Formula  Space group  Theory  Surface formation energy [J m-2]
cubic PdGaSn(110) surface  F-43m  DFT-PBEsol  0.90
triclinic TlCaPb2SnV3O12(101) surface  P-1  DFT (r2SCAN)  0.31